DFT results

α-cristobalite SiO2(101) with 4.9 single silanols per nm², band of the antisymmetric N-C stretch of CH3 bonded to N (mixed with the rock of CH3 bonded to N; 2 modes per cell) at the reacting site after the step O-SiMe3* + SiH(NMe2)3 → O-SiH(NMe2)2* + SiMe3(NMe2) (earlier: SiMe3(NMe2) binds at O-H and loses NMe2 as HNMe2), 1.6 nm² cell; DFT (PBEsol) (remark: not checked against measurements; the product may have lower forms); infrared band strength per cell for out-of-plane polarisation 24 km/mol
SiO2 on Si3N4, Si atom (bonded to 3 N at 1.82 to 1.93 Å; 5.5 Å from the defect's centre; 2.1 Å into the amorphous Si3N4 from the interface) at a Si dangling bond (backed by three N) with Al in place of the Si (charge -3; spin moment 1 μB; 2.1 Å into the amorphous Si3N4 from the interface) in a stack; HSE06 hybrid DFT (remark: one small model of the interface); ground-state intrinsic atomic orbital charge q_IAO of Si 0.65 e